First-principles data

When the (11-20) face of hexagonal-diamond Ge (10.0 Å film with H-terminated surfaces) is calculated with GGA-PBEsol, the IP is 4.5 eV.
In the lab, ScP (Fm-3m) shows a band gap of 1.1 eV (p to d gap). When rock-salt ScP (Fm-3m) is calculated with PW91, the calculated E_g is 0.0 eV.
We ran PBE0 on InGa2N3 (P3m1) and found that its calculated largest eigenvalue gap in the neighborhood of the Fermi level is 2.140 eV and its calculated energy gap between occupied and unoccupied states is 2.140 eV.
We ran AM05 on Al2PAs (Pmn2_1) (remark: doubtful) and found that its hole effective mass (harmonic mean over directions) is 0.444 m_e.
We ran GGA-PBEsol on WMoC (P2_1/c) and found that its a is 5.177 Å, its b lattice parameter is 4.709 Å, its length of lattice vector c is 6.027 Å, its crystallographic density D_x is 13.19 g cm⁻³, its mean nearest-neighbour (NN) spacing is 2.089 Å and its β angle of the conventional unit cell is 90.37 °.
We ran GGA-PBEsol on a neutral Pb antisite on the Cd site (next to 6 Te) in Pb3Cd2S3Te2 (Cm) (30-atom simulation cell) and found that its mean outward displacement of first-shell atoms from the defect site is 0.131 Å and its maximum host-atom displacement Δr_max is 0.140 Å.
We ran GGA-PBE on the (010) face of monoclinic HfO2 (P2_1/c) (10.3 Å thick film) (remark: doubtful: it includes the strain energy of another functional's geometry) and found that its surface energy per unit area is 2.7 J/m2.
We ran vdW-DF on a substitutional In impurity at the Ti site in HfTiO4 (Pmc2_1) (sublattice concentration 1/4) and found that its total spin moment per cell is 1 Bohr magnetons and its largest single-site spin moment (m_max) is 0.342 Bohr magnetons.